DFT results

wurtzite GaN, Sc_Ga-Fe_Ga complex, charge +1, spin 2, about C1 symmetry, nucleus: Ga with 4 N at 1.92 to 1.98 Å, 3.23 Å from the atom with the most spin | hybrid DFT (HSE06) | CQ(⁶⁹Ga): 18.3 MHz | quadrupolar asymmetry parameter ηQ: 0.41 | spin-up minus spin-down electron count in the atom's Voronoi cell: 0.014 electrons | Ns↑ − Ns↓ in the atom's PAW sphere: 0.004 electrons | p-orbital spin population in the atom's PAW sphere: 0.011 electrons | atomic d spin population ρd (PAW sphere): 0.001 electrons